Calculated properties

With r2SCAN, we obtain for La3AlO6 (110) [Cmc21, No. 36] (remark: on (110), with the saddle 1.09 eV below the gas) an E_a(H2O(g) dissociative adsorption, this run's XC functional) of 0.00 eV.